Computed values

| Crystal | Case | Theory | Remark | Gibbs energy of the first transition state relative to the separated reactants (Si-O forms and H transfer, 25 °C) [kJ/mol] |
|---|---|---|---|---|
| oxidative attack of H$_2$O$_2$ on the Si–Ge bond of the Si(OH)F$_2$–GeH$_3$ cluster model of SiGe in water | 1 M etchant, +3 explicit H2O, multi-step oxidation | r2SCAN-D4/SMD//B3LYP-D4 | this method missed its lab check; in ωB97M-V/SMD it lies below a neighboring minimum, so is no barrier from that side | 26.5 |